We ran transition-state theory on r2SCAN+rVV10 on the etch step (*O)3SiF + HBr(g) → (*O)2SiBrF + *OH (HBr breaking the Si-O back bond) on OH-terminated amorphous SiO<sub>2</sub> (4.1 OH nm⁻²) (1.45 nm² slab cell, reaction at the Si with starting bonds of 1.58 Å to F and 1.60, 1.61 and 1.63 Å to O, of which the 1.63 Å one is cleaved) (remark: this method missed its lab check on barriers; one patch of a glass that a learned potential made; one site of one small amorphous model; the reference surface relaxed to a lower form; the surface is metastable, as it has a lower form) and found that its log10(r/s⁻¹) for barrier crossing per vacant site from the gas at 1 Torr and 25 °C is -16.3, its log10(r/s⁻¹) for barrier crossing per vacant site from the gas at 1 Torr and 250 °C is -8.3, its log10(r/s⁻¹) for barrier crossing per vacant site from the gas at 1 Torr and 600 °C is -3.9, its log10 of the forward rate constant (s⁻¹) at 25 °C, starting from the adsorbed reactant is -11.3, its log10 of the forward rate constant (s⁻¹) at 250 °C, starting from the adsorbed reactant is -1.5 and its log10 of the forward rate constant (s⁻¹) at 600 °C, starting from the adsorbed reactant is 3.7.